We ran MACE-MPA-0 (machine-learned potential) on Hf4O in No. 221 and found that its lowest optical-branch frequency at the BZ center (negative for an imaginary mode) is 79.96 cm-1.